monoclinic SnCaS$_3$ [P2$_1$/c, No. 14] by r2SCAN+rVV10 → calculated smallest direct gap including spin–orbit coupling (SOC) 1.86 eV; vs lab value: SnCaS3 (orthorhombic, Pnma): band gap = 1.72 eV (film)
trigonal AgKTeI$_6$ [P312, No. 149] by r2SCAN+rVV10 → calculated smallest direct gap including spin–orbit coupling (SOC) 1.18 eV
monoclinic Ga$_2$PbBr$_2$Cl$_2$ [C2/m, No. 12] by r2SCAN+rVV10 → calculated smallest direct gap including spin–orbit coupling (SOC) 2.17 eV
rhombohedral AcIn$_2$TlBr$_6$ [R3, No. 146] by r2SCAN+rVV10 → calculated smallest direct gap including spin–orbit coupling (SOC) 2.86 eV